Calculations on triclinic Bi6 O36 Sc1 Y17 [P1] with r²SCANh yield a theoretical band gap with spin-orbit coupling of 3.35 eV, a density of 6.12 g/cm³ and an energy above competing phases of 108 meV/atom.
Calculations on triclinic Mn1 O32 Zr15 [P1] with HSE06, on the structure from r²SCAN yield an electronic permittivity of 4.97.
With r2SCAN, we obtain for the (100) surface of Ta3MnRu4 [P4/mmm] (remark: on the TaMnRu2 side of (100), with the saddle 0.71 eV below the gas) a barrier to splitting gaseous H2O in r2SCAN of 0.00 eV.
Calculations on orthorhombic La3 O6 V1 [Cmc2<sub>1</sub>] with r²SCAN+U yield a formation energy of -3.45 eV per atom.